DFT results

compound & space group & method & result \\
\hline
Cu$_{3}$AuAg intermetallic & #15 & PET-OMat-S (machine-learned potential) & shear modulus (Hill average) 27.35 GPa; Young's modulus (Hill average) 76.52 GPa; highest zone-centre vibration of the computed cell 213.5 cm⁻¹; energy of mixing from Au4Ag and Cu4Ag in the Immm structure -6.195 meV/atom; Poisson's ratio (Hill average) 0.399; longitudinal speed of sound in a polycrystal 3.764 km/s \\
sodium gold iodide Na$_{3}$Au$_{2}$I & #123 & SevenNet-0 (machine-learned potential) & shear modulus (Hill average) 9.01 GPa; Young's modulus (Hill average) 23.90 GPa; elastic constant C11 43.42 GPa; elastic constant C12 11.65 GPa; elastic constant C13 14.37 GPa; elastic constant C33 37.84 GPa \\
NbRhCu$_{4}$ intermetallic & #216 & PBEsol & shear modulus (Hill average) 90.17 GPa; Young's modulus (Hill average) 236.8 GPa; elastic constant C11 348.6 GPa; elastic constant C12 142.1 GPa; elastic constant C44 82.36 GPa; Drude plasma energy (mean over directions) 2.350 eV \\
vanadium iridium silicide VIrSi & #216 & PBEsol & shear modulus (Hill average) 82.65 GPa; Young's modulus (Hill average) 220.4 GPa; elastic constant C11 298.3 GPa; elastic constant C12 181.4 GPa; elastic constant C44 104.2 GPa \\